Simulation summary

Q: What does vdW-DF give for orthorhombic LaInO3 in Pnma?
A: The calculated widest gap near the Fermi level is 3.024 eV and the calculated gap between filled and empty levels is 3.024 eV.